Computed values

Au in contact with AlSb(001); r2SCAN meta-GGA; specific interface energy γi -0.193 J m-2
Fm-3m HfC(100) on P21/c Ba3As14(001); r2SCAN+rVV10 (remark: this method failed a lab check: work of separation); W_sep 0.664 J m-2
perovskite CaSnO3(001) with a cubic MgAl2O4(110) overlayer; r2SCAN+rVV10 with HSE06 band edges; valence band step from CaSnO3 to MgAl2O4 -0.108 eV; conduction band step from CaSnO3 to MgAl2O4 2.95 eV
CoSi2 on GaSb(001); r2SCAN with HSE06 band edges (remark: this method failed a lab check: a barrier's change between two contacts on one III–V crystal; this method failed a lab check: a barrier's change between two nitrides or other such compounds on Si or Ge); Schottky barrier Φn 0.389 eV; Schottky barrier Φp 0.149 eV
orthorhombic MgSiN2(010) with a cubic Si(110) overlayer; r2SCAN+rVV10 with HSE06 band edges; valence band step from MgSiN2 to Si 2.74 eV; conduction band step from MgSiN2 to Si -1.73 eV
P6/mmm BaAg5(10-10) on P4mm BaTiO3(210); r2SCAN+rVV10 with HSE06 band edges (remark: this method failed a lab check: a barrier's change between two metals on one substrate); Schottky barrier Φn 0.0503 eV; Schottky barrier Φp 3.23 eV
Fm-3m Ir2P(100) on Fm-3m TaN(100); r2SCAN+rVV10; W_sep 4.55 J m-2; minimum interfacial distance 2.38 Å; work function difference (Ir2P minus TaN) 2.01 eV
InAs0.5P0.5/AlAs0.3125P0.1875Sb0.5 on InP(001); HSE06 with spin–orbit coupling; conduction band step from InAs0.5P0.5 to AlAs0.3125P0.1875Sb0.5 0.729 eV; valence band step from AlAs0.3125P0.1875Sb0.5 to InAs0.5P0.5 -0.0599 eV; computed band gap of InAs0.5P0.5 0.834 eV; computed band gap of AlAs0.3125P0.1875Sb0.5 1.50 eV
1L-CaFI/1L-PtSe2; r2SCAN+rVV10 with HSE06 band edges; conduction band step from PtSe2 to CaFI 2.27 eV
fluorite CaF2(111) on a rhombohedral Bi2Te2Se(0001) substrate; r2SCAN+rVV10; W_sep 0.203 J m-2; minimum interfacial distance 3.25 Å; interfacial dipole shift -0.157 eV
P63/mmc C(0001) on P-1 Mg2V2O7(001); r2SCAN+rVV10; minimum interfacial distance 3.01 Å; interfacial dipole shift -0.337 eV
Yb on GaSb(110); r2SCAN meta-GGA; specific interface energy γi -3.17 J m-2
tetragonal BaHfN2(001) with a hexagonal Ho(10-10) overlayer; r2SCAN+rVV10 with HSE06 band edges (remark: this method failed a lab check: a barrier's change between two metals on one substrate; 4f levels left out); Schottky barrier Φn 0.0618 eV; Schottky barrier Φp 2.08 eV
Fm-3m Pd(111) on P2/c MgWO4(010); r2SCAN+rVV10 with HSE06 band edges (remark: this method failed a lab check: a barrier's change between two metals on one substrate); Schottky barrier Φn 1.19 eV; Schottky barrier Φp 3.62 eV
fcc Al(110) on a cubic InP(110) substrate; r2SCAN+rVV10; minimum interfacial distance 2.35 Å; interfacial dipole shift -0.444 eV
hexagonal CdS(11-20) on a hexagonal BN(0001) substrate; r2SCAN+rVV10; W_sep 0.251 J m-2; minimum interfacial distance 3.28 Å; interfacial dipole shift 0.277 eV